TASK run on an As dangling bond (backed by three Ga) with added F near the interface of HfO2 on GaAs(110), 0.9 Å into the GaAs from interface 1, the upper (110) face of GaAs against HfO2 (remark: one site in one model; one charge is only metastable; a lower structure may be missing; the passivant doesn't stay bonded at the defect; the defect moves or rebonds away from this site; the same calculation in HSE06 missed its lab check) finished: defect transition level (-1/-2) above E_V of GaAs = -0.37 eV